Simulation summary

Within DD-PBE0 on HSE06 geometries, a Fe dopant on an In site in bixbyite In2O3 in Ia-3 (charge +2, spin 3/2, on the In site with 6 O at a mean 2.18 Å, about S6 symmetry, nucleus: In with 6 O at 2.17 to 2.23 Å, 5.07 Å from the atom with the most spin, mean of 6 alike) (remark: the isotropic part lacks core polarization) is found to have an isotropic part of the ¹¹⁵In hyperfine interaction of 1.03 MHz and a ¹¹⁵In dipolar hyperfine coupling T (A∥ = A_iso + 2T) of 0.13 MHz.
Within HSE, a Zn-on-In antisite in InGaZnO4 in P2/m (Ga and Zn ordered in rows, charge +1, spin 1, on the In site with 6 O at a mean 2.19 Å, about Cs symmetry, nucleus: In with 6 O at 2.15 to 2.24 Å, 2.24 Å from the atom with the most spin, mean of 2 alike) (remark: the isotropic part lacks core polarization) is found to have an isotropic part of the ¹¹⁵In hyperfine interaction of -29.0 MHz and a ¹¹⁵In dipolar hyperfine coupling T (A∥ = A_iso + 2T) of -0.62 MHz.